Simulation summary

H at the Σ3(111)[1-10] symmetric tilt CTB of fcc Cu, 1.51 at/nm² of solute / RPBE (remark: the same calculation in r2SCAN missed its lab check; the solute's site lies off the boundary plane) / E_seg at the most stable site (reference: most stable site in bulk Cu, negative = bound): 0.00 eV